| Formula | Functional | d$_{min}$(Al–Cu), adsorbate Al to surface Cu [angstrom] | Shortest bond from adsorbate Al to surface Al [angstrom] | d$_{min}$(H–Al), adsorbate H to surface Al [angstrom] | Maximum Al-H bond length within the adsorbate [angstrom] | Intra-adsorbate Al–I bond length [angstrom] |
|---|---|---|---|---|---|---|
| AlH$_2$I adsorbed on θ-CuAl$_2$(101) (Al/Cu-terminated) | rev-vdW-DF2 | 2.42 | 2.75 | 1.77 | 1.75 | 2.51 |